DFT results

reaction RuO(tmm)* → Ru(tmm)* + O* on Ru(10-15), tmm: trimethylenemethane / optB88-vdW//rev-vdW-DF2 (remark: this method puts whole depositions too far uphill) / reaction energy for separately adsorbed reactants and products -0.08 eV
bare Mo(110) slab, reaction [O]* + Mo(CO)6 → [O]Mo(CO)5* + CO at a full inhibitor layer of butanoic acid (bound by nPrCOOH → C4H7O* + O* + ½ H2; 3.9 per nm²), 1.54 nm² supercell / r2SCAN+rVV10 (remark: not checked against measurements; the separated products may be too high) / reaction energy including product desorption, relative to the separated reactants 0.71 eV